Computed values

gaseous Mg(SiMe3)Cl (name: chloro(trimethylsilyl)magnesium) was studied in ωB97X-D3(BJ), where its Mg-Si distance equals 2.558 Å, its Mg-Cl distance equals 2.199 Å and its Cl-Mg-Si angle equals 179 degrees.